trigonal Cs2AgBiI6 (P-3m1) / r2SCAN+rVV10 / calculated energy band gap: 2.21 eV
monoclinic RhIr3Ge2Si2 (Pm) / r2SCAN / enthalpy of formation: -0.58 eV/atom